DFT results

MoF<sub>5</sub>(ads) on Mo(321) / optB88-vdW//rev-vdW-DF2 (remark: the same calculation in rev-vdW-DF2 missed its lab check on binding energies; some starts fell apart, so it may be short-lived) / adsorption Gibbs free energy ΔG<sub>ads</sub>(T, p) at T = 200 °C and p = 10 Pa, harmonic approximation -3.33 eV / adsorption Gibbs free energy ΔG<sub>ads</sub>(T, p) at T = 300 °C and p = 10 Pa, harmonic approximation -3.04 eV / adsorption Gibbs free energy ΔG<sub>ads</sub>(T, p) at T = 400 °C and p = 10 Pa, harmonic approximation -2.74 eV
SiF2 adsorbed on Ir(211) / r2SCAN+rVV10//rev-vdW-DF2 (remark: the same calculation in rev-vdW-DF2 missed its lab check on binding energies) / adsorption Gibbs free energy ΔG<sub>ads</sub>(T, p) at T = 200 °C and p = 10 Pa, harmonic approximation -2.69 eV / adsorption Gibbs free energy ΔG<sub>ads</sub>(T, p) at T = 300 °C and p = 10 Pa, harmonic approximation -2.44 eV / adsorption Gibbs free energy ΔG<sub>ads</sub>(T, p) at T = 400 °C and p = 10 Pa, harmonic approximation -2.19 eV
SiCl<sub>3</sub>F/PtSi(011), Si-terminated, axes b < a < c / rev-vdW-DF2 (remark: this method missed its lab check on binding energies) / adsorption Gibbs free energy ΔG<sub>ads</sub>(T, p) at T = 200 °C and p = 10 Pa, harmonic approximation 0.83 eV / adsorption Gibbs free energy ΔG<sub>ads</sub>(T, p) at T = 300 °C and p = 10 Pa, harmonic approximation 1.07 eV / adsorption Gibbs free energy ΔG<sub>ads</sub>(T, p) at T = 400 °C and p = 10 Pa, harmonic approximation 1.30 eV
AlH(CH<sub>3</sub>)<sub>2</sub> adsorbed on the Al/Sc-terminated Al<sub>3</sub>Sc(111) surface / r2SCAN+rVV10//rev-vdW-DF2 (remark: the same calculation in rev-vdW-DF2 missed its lab check on binding energies; some starts fell apart, so it may be short-lived) / adsorption Gibbs free energy ΔG<sub>ads</sub>(T, p) at T = 200 °C and p = 10 Pa, harmonic approximation -0.49 eV / adsorption Gibbs free energy ΔG<sub>ads</sub>(T, p) at T = 300 °C and p = 10 Pa, harmonic approximation -0.22 eV / adsorption Gibbs free energy ΔG<sub>ads</sub>(T, p) at T = 400 °C and p = 10 Pa, harmonic approximation 0.04 eV
CH<sub>3</sub>NH<sub>2</sub>(ads) on W(110) / optB88-vdW//rev-vdW-DF2 (remark: the same calculation in rev-vdW-DF2 missed its lab check on binding energies) / adsorption Gibbs free energy ΔG<sub>ads</sub>(T, p) at T = 200 °C and p = 10 Pa, harmonic approximation -0.15 eV / adsorption Gibbs free energy ΔG<sub>ads</sub>(T, p) at T = 300 °C and p = 10 Pa, harmonic approximation 0.10 eV / adsorption Gibbs free energy ΔG<sub>ads</sub>(T, p) at T = 400 °C and p = 10 Pa, harmonic approximation 0.34 eV
N<sub>2</sub>H<sub>4</sub>(ads) on Ru(10-15) / rev-vdW-DF2 (remark: this method missed its lab check on binding energies) / adsorption Gibbs free energy ΔG<sub>ads</sub>(T, p) at T = 200 °C and p = 10 Pa, harmonic approximation -0.78 eV / adsorption Gibbs free energy ΔG<sub>ads</sub>(T, p) at T = 300 °C and p = 10 Pa, harmonic approximation -0.52 eV / adsorption Gibbs free energy ΔG<sub>ads</sub>(T, p) at T = 400 °C and p = 10 Pa, harmonic approximation -0.27 eV
SiHI<sub>3</sub> on a C54 TiSi<sub>2</sub>(131) surface terminated by both Si and Ti atoms (indexed with a < b < c) / optB88-vdW//rev-vdW-DF2 (remark: the same calculation in rev-vdW-DF2 missed its lab check on binding energies; an adsorbate has partly split; some starts fell apart, so it may be short-lived) / adsorption Gibbs free energy ΔG<sub>ads</sub>(T, p) at T = 200 °C and p = 10 Pa, harmonic approximation -1.30 eV / adsorption Gibbs free energy ΔG<sub>ads</sub>(T, p) at T = 300 °C and p = 10 Pa, harmonic approximation -1.05 eV / adsorption Gibbs free energy ΔG<sub>ads</sub>(T, p) at T = 400 °C and p = 10 Pa, harmonic approximation -0.79 eV
TiF<sub>4</sub> adsorbed on the N/Ti-terminated TiN(100) surface / optB88-vdW//rev-vdW-DF2 (remark: the same calculation in rev-vdW-DF2 missed its lab check on binding energies) / adsorption Gibbs free energy ΔG<sub>ads</sub>(T, p) at T = 200 °C and p = 10 Pa, harmonic approximation -1.87 eV / adsorption Gibbs free energy ΔG<sub>ads</sub>(T, p) at T = 300 °C and p = 10 Pa, harmonic approximation -1.59 eV / adsorption Gibbs free energy ΔG<sub>ads</sub>(T, p) at T = 400 °C and p = 10 Pa, harmonic approximation -1.32 eV
BHCl<sub>2</sub>(ads) on Cu(111) / rev-vdW-DF2 (remark: this method missed its lab check on binding energies) / adsorption Gibbs free energy ΔG<sub>ads</sub>(T, p) at T = 200 °C and p = 10 Pa, harmonic approximation 0.55 eV / adsorption Gibbs free energy ΔG<sub>ads</sub>(T, p) at T = 300 °C and p = 10 Pa, harmonic approximation 0.79 eV / adsorption Gibbs free energy ΔG<sub>ads</sub>(T, p) at T = 400 °C and p = 10 Pa, harmonic approximation 1.04 eV
CH<sub>3</sub>NH<sub>2</sub> adsorbed on the NiSi (010) facet terminated by nickel and silicon (b axis shortest, c axis longest) / RPBE//rev-vdW-DF2 (remark: the same calculation in rev-vdW-DF2 missed its lab check on binding energies) / adsorption Gibbs free energy ΔG<sub>ads</sub>(T, p) at T = 200 °C and p = 10 Pa, harmonic approximation 0.54 eV / adsorption Gibbs free energy ΔG<sub>ads</sub>(T, p) at T = 300 °C and p = 10 Pa, harmonic approximation 0.79 eV / adsorption Gibbs free energy ΔG<sub>ads</sub>(T, p) at T = 400 °C and p = 10 Pa, harmonic approximation 1.03 eV
HCHO adsorbed on the Si-terminated Mo<sub>3</sub>Si(110) surface / RPBE//rev-vdW-DF2 (remark: the same calculation in rev-vdW-DF2 missed its lab check on binding energies) / adsorption Gibbs free energy ΔG<sub>ads</sub>(T, p) at T = 200 °C and p = 10 Pa, harmonic approximation 0.63 eV / adsorption Gibbs free energy ΔG<sub>ads</sub>(T, p) at T = 300 °C and p = 10 Pa, harmonic approximation 0.89 eV / adsorption Gibbs free energy ΔG<sub>ads</sub>(T, p) at T = 400 °C and p = 10 Pa, harmonic approximation 1.14 eV
SiCl3N(CH3)2 adsorbed on Sc/Si-terminated ScSi(010) (axes c < a < b) / rev-vdW-DF2 (remark: this method missed its lab check on binding energies; some starts fell apart, so it may be short-lived) / adsorption Gibbs free energy ΔG<sub>ads</sub>(T, p) at T = 200 °C and p = 10 Pa, harmonic approximation 0.31 eV / adsorption Gibbs free energy ΔG<sub>ads</sub>(T, p) at T = 300 °C and p = 10 Pa, harmonic approximation 0.57 eV / adsorption Gibbs free energy ΔG<sub>ads</sub>(T, p) at T = 400 °C and p = 10 Pa, harmonic approximation 0.83 eV
Rh(CH<sub>2</sub>CHCH<sub>2</sub>)(CO)<sub>2</sub>(ads) on Rh(111) / RPBE//rev-vdW-DF2 (remark: the same calculation in rev-vdW-DF2 missed its lab check on binding energies) / adsorption Gibbs free energy ΔG<sub>ads</sub>(T, p) at T = 200 °C and p = 10 Pa, harmonic approximation -0.19 eV / adsorption Gibbs free energy ΔG<sub>ads</sub>(T, p) at T = 300 °C and p = 10 Pa, harmonic approximation 0.10 eV / adsorption Gibbs free energy ΔG<sub>ads</sub>(T, p) at T = 400 °C and p = 10 Pa, harmonic approximation 0.39 eV
iodine adatom on the silicon-terminated NiSi<sub>2</sub>(111) surface / rev-vdW-DF2 (remark: this method missed its lab check on binding energies) / adsorption Gibbs free energy ΔG<sub>ads</sub>(T, p) at T = 200 °C and p = 10 Pa, harmonic approximation -1.53 eV / adsorption Gibbs free energy ΔG<sub>ads</sub>(T, p) at T = 300 °C and p = 10 Pa, harmonic approximation -1.32 eV / adsorption Gibbs free energy ΔG<sub>ads</sub>(T, p) at T = 400 °C and p = 10 Pa, harmonic approximation -1.12 eV
I(ads) on Co(0001) / RPBE//rev-vdW-DF2 (remark: the same calculation in rev-vdW-DF2 missed its lab check on binding energies) / adsorption Gibbs free energy ΔG<sub>ads</sub>(T, p) at T = 200 °C and p = 10 Pa, harmonic approximation -1.58 eV / adsorption Gibbs free energy ΔG<sub>ads</sub>(T, p) at T = 300 °C and p = 10 Pa, harmonic approximation -1.38 eV / adsorption Gibbs free energy ΔG<sub>ads</sub>(T, p) at T = 400 °C and p = 10 Pa, harmonic approximation -1.17 eV
RhF<sub>6</sub> adsorbed on the Al/Rh-terminated RhAl(110) surface / optB88-vdW//rev-vdW-DF2 (remark: the same calculation in rev-vdW-DF2 missed its lab check on binding energies; some starts fell apart, so it may be short-lived) / adsorption Gibbs free energy ΔG<sub>ads</sub>(T, p) at T = 200 °C and p = 10 Pa, harmonic approximation -4.58 eV / adsorption Gibbs free energy ΔG<sub>ads</sub>(T, p) at T = 300 °C and p = 10 Pa, harmonic approximation -4.35 eV / adsorption Gibbs free energy ΔG<sub>ads</sub>(T, p) at T = 400 °C and p = 10 Pa, harmonic approximation -4.12 eV
adsorbed SiBrCl<sub>3</sub> on Si-terminated tetragonal WSi<sub>2</sub>(112) / optB88-vdW//rev-vdW-DF2 (remark: the same calculation in rev-vdW-DF2 missed its lab check on binding energies) / adsorption Gibbs free energy ΔG<sub>ads</sub>(T, p) at T = 200 °C and p = 10 Pa, harmonic approximation 0.70 eV / adsorption Gibbs free energy ΔG<sub>ads</sub>(T, p) at T = 300 °C and p = 10 Pa, harmonic approximation 0.95 eV / adsorption Gibbs free energy ΔG<sub>ads</sub>(T, p) at T = 400 °C and p = 10 Pa, harmonic approximation 1.19 eV
H<sub>2</sub> adsorbed on the Hf/N-terminated HfN(100) surface / optB88-vdW//rev-vdW-DF2 (remark: the same calculation in rev-vdW-DF2 missed its lab check on binding energies; the program warned about an electronic state) / adsorption Gibbs free energy ΔG<sub>ads</sub>(T, p) at T = 200 °C and p = 10 Pa, harmonic approximation 0.71 eV / adsorption Gibbs free energy ΔG<sub>ads</sub>(T, p) at T = 300 °C and p = 10 Pa, harmonic approximation 0.88 eV / adsorption Gibbs free energy ΔG<sub>ads</sub>(T, p) at T = 400 °C and p = 10 Pa, harmonic approximation 1.05 eV
atomic F adsorbed on Al-terminated θ-CuAl2(001) / RPBE//rev-vdW-DF2 (remark: the same calculation in rev-vdW-DF2 missed its lab check on binding energies) / adsorption Gibbs free energy ΔG<sub>ads</sub>(T, p) at T = 200 °C and p = 10 Pa, harmonic approximation -4.25 eV / adsorption Gibbs free energy ΔG<sub>ads</sub>(T, p) at T = 300 °C and p = 10 Pa, harmonic approximation -4.05 eV / adsorption Gibbs free energy ΔG<sub>ads</sub>(T, p) at T = 400 °C and p = 10 Pa, harmonic approximation -3.85 eV
SiHCl3 adsorbed on Si/Ti-terminated Ti5Si3(0001) / r2SCAN+rVV10//rev-vdW-DF2 (remark: the same calculation in rev-vdW-DF2 missed its lab check on binding energies; run without spin, with rev-vdW-DF2's change with spin added; the program warned about an electronic state) / adsorption Gibbs free energy ΔG<sub>ads</sub>(T, p) at T = 200 °C and p = 10 Pa, harmonic approximation -1.40 eV / adsorption Gibbs free energy ΔG<sub>ads</sub>(T, p) at T = 300 °C and p = 10 Pa, harmonic approximation -1.14 eV / adsorption Gibbs free energy ΔG<sub>ads</sub>(T, p) at T = 400 °C and p = 10 Pa, harmonic approximation -0.89 eV
CH3CCC(CH3)O adsorbed on Al-terminated RuAl(100) / r2SCAN+rVV10//rev-vdW-DF2 (remark: the same calculation in rev-vdW-DF2 missed its lab check on binding energies) / adsorption Gibbs free energy ΔG<sub>ads</sub>(T, p) at T = 200 °C and p = 10 Pa, harmonic approximation -1.44 eV / adsorption Gibbs free energy ΔG<sub>ads</sub>(T, p) at T = 300 °C and p = 10 Pa, harmonic approximation -1.13 eV / adsorption Gibbs free energy ΔG<sub>ads</sub>(T, p) at T = 400 °C and p = 10 Pa, harmonic approximation -0.83 eV
HCHO adsorbed on Al-terminated Al3Ti(110) / rev-vdW-DF2 (remark: this method missed its lab check on binding energies) / adsorption Gibbs free energy ΔG<sub>ads</sub>(T, p) at T = 200 °C and p = 10 Pa, harmonic approximation -0.28 eV / adsorption Gibbs free energy ΔG<sub>ads</sub>(T, p) at T = 300 °C and p = 10 Pa, harmonic approximation -0.02 eV / adsorption Gibbs free energy ΔG<sub>ads</sub>(T, p) at T = 400 °C and p = 10 Pa, harmonic approximation 0.24 eV
HN(CH<sub>3</sub>)<sub>2</sub> adsorbed on the Si-terminated NbSi<sub>2</sub>(10-12) surface / r2SCAN+rVV10//rev-vdW-DF2 (remark: the same calculation in rev-vdW-DF2 missed its lab check on binding energies) / adsorption Gibbs free energy ΔG<sub>ads</sub>(T, p) at T = 200 °C and p = 10 Pa, harmonic approximation 0.02 eV / adsorption Gibbs free energy ΔG<sub>ads</sub>(T, p) at T = 300 °C and p = 10 Pa, harmonic approximation 0.27 eV / adsorption Gibbs free energy ΔG<sub>ads</sub>(T, p) at T = 400 °C and p = 10 Pa, harmonic approximation 0.52 eV
CH<sub>3</sub>CH(CH<sub>3</sub>)NH<sub>2</sub> adsorbed on the Si-terminated CoSi<sub>2</sub>(111) surface / rev-vdW-DF2 (remark: this method missed its lab check on binding energies) / adsorption Gibbs free energy ΔG<sub>ads</sub>(T, p) at T = 200 °C and p = 10 Pa, harmonic approximation 0.06 eV / adsorption Gibbs free energy ΔG<sub>ads</sub>(T, p) at T = 300 °C and p = 10 Pa, harmonic approximation 0.31 eV / adsorption Gibbs free energy ΔG<sub>ads</sub>(T, p) at T = 400 °C and p = 10 Pa, harmonic approximation 0.56 eV